r2SCAN ΔSCF predicts that a defect pair of a Zn-for-Ga substitution and the As vacancy in CuAu-type As2GaIn (In and Ga in alternate (001) planes (the real alloy is mostly random), charge +2, atom: As with 1 Zn at 2.40 Å, 1 Ga at 2.45 Å and 2 In at 2.61 to 2.64 Å, 2.4 Å from the defect) (remark: such values missed their lab check; one k-point can split like atoms by about 0.3 eV) has a ΔEB(As 3d) relative to the perfect crystal of 0.21 eV, an initial-state contribution to the As 3d core-level shift relative to the perfect crystal of 0.18 eV and a screening contribution to the As 3d binding-energy shift with respect to the pristine crystal of 0.03 eV.
r2SCAN+rVV10 gives a surface Hf atom (bonded to 4 F and 4 O; 2.2 Å below the adsorbate-free surface's top heavy atom) beside intact adsorbed EtCOOH on fluorinated monoclinic HfO2(-111), with 18.3 F per nm² (coverage 0.76 per nm²) (remark: the surface is metastable, as it has a lower form; a bond of the surface opens) a minimum bond distance r_min(Hf–F) of 1.89 Å, a maximum bond distance r_max(Hf–F) of 2.24 Å, a minimum bond distance r_min(Hf–O) of 2.08 Å and a maximum bond distance r_max(Hf–O) of 2.42 Å.
CCSD(T)//ωB97X-D3(BJ) predicts that the gas-phase dissociative ionization e⁻ + SeH(NEt2) → SeH⁺ + NEt2 + 2 e⁻ (remark: not checked against measurements) has a thermodynamic threshold energy at 0 K of 11.78 eV.
DFT-HSE06 gives a neighbouring Zr_Mo + O_S defect pair in a free-standing 2H-MoS2 monolayer (remark: such sites, shapes and spins missed their lab check) a nearest-neighbour O–Mo distance in charge state -1 of 2.04 Å, a Bader partial charge on the O atom, cell charge -1 of -1.15 e, a N_↑ − N_↓ (q = -2) of 0.0 Bohr magnetons, a nearest-neighbour Zr–O distance in charge state -2 of 2.11 Å, a Bader partial charge on the Zr atom, cell charge -2 of 1.99 e and a nearest-neighbour O–Mo distance in charge state -2 of 2.03 Å.
HSE06-D3(BJ)//r2SCAN+rVV10 gives the reaction Sn* + 4 F* + DME(g) → Sn vacancy + SnF4(DME)(g) (DME = 1,2-dimethoxyethane) at a top Sn atom (originally bonded to 5 O and 1 F) on fluorinated (110) surface of rutile SnO2 bearing 9.3 F atoms per nm² (cell area 1.29 nm²) (remark: not checked against measurements; sensitive to the slab's thickness) an overall reaction energy, normalised to the number of atoms removed of 4.37 eV.
r2SCAN+rVV10 predicts that the reaction B-O + CH3OH → B-OCH3 + H-O of one molecule with one B-O bond in BPSG (Si28B6P4O75 model, Si:B:P = 14:3:2) (single B–O bond (1.38 Å) selected for a low-lying transition state, with the B under attack coordinated by 3 O and the leaving O coordinated by 1 B + 1 Si, angle to the bond 127°, product state) (remark: the glass is a bond-switching model) has an internuclear distance r between the attacked boron and the leaving oxygen of 2.75 Å, a r(B_attacked–O_molecule) of 1.35 Å, an O–H distance (O from the molecule, H the transferred atom) of 3.98 Å and an O(leaving)–H(transferred) distance of 0.97 Å.
r2SCAN ΔSCF on r2SCAN+rVV10 geometries gives an F atom (in CH3F4W; bonded to W; accepting an H bond from O; one of 4 alike) of the adsorbed product of the step O-WF5* + AlMe3 → O-WMeF4* + AlMe2F (earlier: WF6 binds at O-H and loses F as HF) on (101) surface of α-cristobalite SiO2 with a single-silanol density of 4.9 nm⁻² (0.61 nm⁻² coverage) (remark: its lab check passed, but had no case like this; the product may have lower forms) a BE(F 1s) relative to E_vac of the surface prior to adsorption (single-line experimental calibration) of 691.29 eV.
DFT-HSE06 predicts that Si on C's site next to interstitial O in 4H-SiC (space group P63mc) (4H polytype, charge -1, spin 1/2, on the hexagonal site of C, about Cs symmetry, nucleus: Si with 1 O at 1.82 Å and 4 Si at 2.15 to 2.24 Å, part of the defect and with the most spin) (remark: this charge is never the stable one; the isotropic part lacks core polarization) has an isotropic part of the ²⁹Si hyperfine tensor of -70.5 MHz and an anisotropic ²⁹Si hyperfine constant b (A∥ = a + 2b) of -18.4 MHz.
DFT-PBEsol predicts that rock salt-type AlN:In,Lu (4.17% In, 4.17% Lu, relative to all cations) (σ = 0, single SQS configuration, Al44In2Lu2N48) (remark: not checked against measurements) has an a lattice parameter of 4.115 Å.
r2SCAN+rVV10//rev-vdW-DF2 predicts that SiHI2 adsorbed on Co/Si-terminated CoSi(100) precovered with 1.9 (Cp) per nm² (1.56 nm² cell) (remark: the same calculation in rev-vdW-DF2 missed its lab check on clean surfaces; the slab's lower magnetic state isn't used; the clean surface's cell may differ in width) has a change in adsorbate binding energy from the clean surface (positive = weakened, negative = strengthened) of 0.22 eV.
DFT-r2SCAN predicts that Pt migration by the vacancy mechanism in Zr (space group P63/mmc) (on Zr's site, paired with a vacancy of Zr) has a local magnetic moment on Pt in the transition state of 0 Bohr magnetons, a defect relaxation volume in the saddle-point configuration of -17.1 Å³ and a closest Pt-Zr contact in the saddle-point configuration of 2.63 Å.
DFT-PBEsol gives interstitial H at the Si-terminated NiSi2(111)/N-terminated TiN(111) coincidence interface (0.88 nm² of interface per solute atom, surface cell ratio 7:12, relative rotation 10.9°, residual TiN strain -2.8% / -2.8%) (remark: the same calculation in r2SCAN missed its lab check; an idealized interface, with no sites tried inside the TiN; the conductor would break within itself first; the fracture surfaces are metastable) a change in Griffith work of interfacial separation per solute atom (Rice-Wang, negative if embrittling), solute on the TiN fracture surface of -1.37 eV.
PBE0-D3(BJ)/SMD//B3LYP-D4 gives the aqueous cleavage of the Zr-O bond of Zr(OH)F2-OZr(OH)3 (a cluster model of ZrO2) by H2O2 (keeping its O-O bond) (3 further explicit waters, etchant at 1 mol/L, a path on which the metal first binds the new group) (remark: this method missed its lab check; the change with temperature is unreliable; the metal has fewer neighbors than in many solids, so may react far more easily than its film; the metal may hold too few waters; ωB97M-V's barriers on metals are below measured ones; forms with a further bridge, which can be much lower, were left out) a per-bond log10 TST rate (rate in s⁻¹) for 1 M etchant at T = 80 °C of 3.9.
rev-vdW-DF2 gives CH3 adsorbed on Al/Sc-terminated Al3Sc(111) precovered with 2.5 (MeCp) per nm² (A = 2.03 nm²) (remark: this method missed its lab check on clean surfaces; the surface itself rearranges; may include a further rebuilding of the surface) a ΔE_ads (negative for stable adsorption) of -1.91 eV.
DFT-r2SCAN gives a Cu-for-Zr substitution in HZO (HfZrO4) (space group Cmmm, No. 65) a nearest-neighbour Cu–O distance, charge state +3 of 1.86 Å, a displacement of Cu from the lattice site in charge state +3 of 0.21 Å, a nearest-neighbour Cu–O distance, charge state +2 of 1.88 Å and a displacement of Cu from the lattice site in charge state +2 of 0.23 Å.
PBEsol ΔSCF on r2SCAN+rVV10 geometries predicts that a C atom (bonded to 3 H and O) of intact adsorbed MeOH on bare a-Al2O3 (0.90 nm⁻² coverage) (remark: not checked against measurements; one small patch, and a learned potential made the glass; at best metastable, as a reacted form is lower) has a C 1s ΔBE vs. C bonded to 3 H and O in MeOH gas of 0.94 eV.
r2SCAN ΔSCF on r2SCAN+rVV10 geometries gives an O atom (bonded to C and Si) of intact adsorbed Si(nPr)(OMe)3 on pristine Ru(0001) (0.63 nm⁻² coverage) (remark: not checked against measurements) a core-level O 1s binding-energy shift (relative to O bonded to C and Si in gaseous Si(nPr)(OMe)3, after adding the adsorbate-free surface's work function) of 0.39 eV, an initial-state part of the O 1s shift (relative to O bonded to C and Si in gaseous Si(nPr)(OMe)3, after adding the adsorbate-free surface's work function) of 1.94 eV and a final-state (screening) part of the O 1s shift (relative to O bonded to C and Si in gaseous Si(nPr)(OMe)3, after adding the adsorbate-free surface's work function) of -1.55 eV.
DFT-r2SCAN gives a free-standing 1.57 nm diameter [100] nanowire of TiSi2 (space group Fddd) (with a the shortest axis and c the longest, 66 atoms per repeat, as Ti22Si44) (remark: partly reconstructed from the ideal cut) a mean relative bond-length change Δd/d0 on relaxing the ideal bulk-truncated structure of 0.6 % and a maximum internuclear distance across the wire of 15.3 Å.
DFT-r2SCAN predicts that an Ag-for-Ir substitution in orthorhombic iridium monosilicide (IrSi) (space group Pnma, No. 62) has a q_Bader(Ag) of -0.12 e, a μ(Ag) of 0 Bohr magnetons, an Ω_rel of 4.2 Å³, a shortest silver-silicon distance of 2.53 Å and a shortest silver-iridium distance of 2.78 Å.
DFT-HSE06 gives a substitutional Ag atom in diamond cubic silicon (space group Fd-3m, No. 227) (charge +1, spin 1, about Cs symmetry, nucleus: Si with 4 Si at 2.34 to 2.38 Å, 6.09 Å from the atom with the most spin) (remark: the ground state is unsure; the isotropic part lacks core polarization) a smallest-magnitude principal value of the ²⁹Si hyperfine tensor of -1.79 MHz, an intermediate-magnitude principal value of the ²⁹Si hyperfine tensor of -2.19 MHz and a silicon-29 hyperfine interaction along the principal axis of strongest coupling of -5.80 MHz.
HSE06 ΔSCF on r2SCAN+rVV10 geometries predicts that a C atom (in C5H7O2; bonded to H and 2 C) of reacted acetylacetone (enol) (split into C5H7O2 (on La) and H (on O)) on hydroxylated hexagonal La2O3(0001), with 10.0 OH per nm² (coverage 0.83 per nm²) (remark: not checked against measurements; one of several forms of this termination; the surface is metastable, as it has a lower form; other products may be lower; a little less sure, as it converged slowly) has a chemical shift ΔEb of the C 1s photoelectron line, taking C attached to H and 2 other C in gaseous acetylacetone as zero of -1.98 eV.
ωB97M-V/SMD//B3LYP-D4 predicts that aqueous-phase Si–O bond cleavage by H2O, aided by NH3, in the SiO_xN_y model cluster Si(NH2)2(OH)-OSiH3 (associative pathway, 3 additional explicit waters, etchant concentration 1 mol/L) (remark: this method missed its lab check; probably overstates the barrier, as another protonated group would leave first) has a gas-phase electronic contribution to the activation free energy at 25 °C of 37.4 kJ/mol, an implicit solvation term in ΔG‡ (25 °C) of 21.0 kJ/mol, a zero-point component ΔE_ZPE of the Gibbs activation energy at 25 °C of 1.6 kJ/mol, a thermal enthalpy contribution to the Gibbs free energy of activation at 25 °C of -7.9 kJ/mol and a −TΔS‡ at 25 °C of 20.9 kJ/mol.
r2SCAN+rVV10 predicts that the etch step (*Si)Si(OH)3 + H2O(g) → *SiH + Si(OH)4(g) (H2O breaking the last Si-Si back bond; once the site has reacted with 2 H2O) on hydrogen-passivated Si0.5Ge0.5(100)-2×1 surface with a single H bonded to every dimer atom (cleaving the 2.35 Å bond of the Si initially bound to O (1.63, 1.64, 1.64 Å) and a second Si (2.35 Å), 1.22 nm² slab cell) (remark: not checked against measurements; one random arrangement of the alloy) has an energy change on adsorption of the intact reactant (negative if bound) of -0.45 eV.
rev-vdW-DF2//r2SCAN+rVV10 gives the ligand transfer F* + CCl4 → Cl* + CFCl3, which hands Cl to a top Ga atom (originally bonded to 3 F and 2 O) on fluorinated β-Ga2O3 (010) surface with an F coverage of 11.6 nm⁻² (cell area 1.37 nm²) (remark: not checked against measurements; the surface is metastable, as it has a lower form) a ΔE_min of the bound states found relative to the separated reactants of -0.94 eV.